DFT results

| compound | symmetry | system | functional | phonon frequency below which 50% of the heat is carried for a grain size of 100 nm [cm-1] | phonon frequency below which 90% of the heat is carried for a grain size of 100 nm [cm-1] |
|---|---|---|---|---|---|
| CuTaO3F | P-1 | temperature: 300 K | r²SCAN | 79 | 290 |
| InSnMoO6 | P42nm | at 300 K | r2SCAN+U | 103 | 226 |
| AgCuVO4 | Pnma | temperature: 300 K | r²SCAN | 53 | 282 |
| CaAl4O7 | C2/c | temperature: 300 K | r²SCAN | 111 | 409 |
| Ba4SeS3 | P2/m | temperature: 300 K | r2SCAN+rVV10 | 58 | 109 |
| EuH2 | Pnma | at 300 K | r²SCAN | 74 | 104 |
| Ho2Cu(SO4)2(TeO3)2 | P-1 | at 600 K | r²SCAN | 50 | 423 |
| rhombohedral CrBr3 | - | temperature: 600 K | r2SCAN+U+rVV10 | 51 | 117 |
| BaDy2PdO5 | P4/mbm | temperature: 600 K | r²SCAN | 77 | 403 |
| Mn2VSbO6 | P21/c | at 600 K | r2SCAN+U | 76 | 312 |
| V2MoF8 | C2/m | temperature: 600 K | r2SCAN+U | 70 | 269 |
| ZrPO4 | Cm | temperature: 300 K | r²SCAN | 80 | 202 |